rock-salt ZrN in Fm-3m by optB88-vdW → DOS within ~0.4 eV of EF 0.340 states/eV per atom